Crystal  System  Functional  Remark  Result
silylated alpha-cristobalite SiO$_2$ (101) surface, 2.4 O-SiMe3 and 2.4 OH per square nanometer  etch step (*O)Si(CH3)3 + SF4(g) → (*O)SiF(CH3)2 + CH3(SF3)(g) (SF4 replacing CH3), 1.63 nm² supercell  r²SCAN+rVV10  -  atomic charge of the reacting Si atom at the transition state from Bader analysis 3.04 e; atomic charge of the reacting C atom at the transition state from Bader analysis -0.54 e; atomic charge of the reacting S atom at the transition state from Bader analysis 2.35 e; atomic charge of the reacting F atom at the transition state from Bader analysis -0.79 e
β-Si$_3$N$_4$(0001) functionalized with 6.0 NH$_2$ and 6.0 NH per square nanometer  reaction N-SiH2(NEt2)* + N → N-SiH(NEt2)* + NH (hydrogen abstraction by a radical; following N-H* + SiH2(NEt2)2 → N-SiH2(NEt2)* + HNEt2; the grafted Si is bonded to one NH of the surface), cell area 1.50 nm²  r²SCAN+rVV10  charges from the smooth valence density  AIM charge of the reacting Si atom in the transition structure 2.49 e; AIM charge of the reacting H atom in the transition structure -0.10 e; AIM charge of the reacting N atom in the transition structure -0.29 e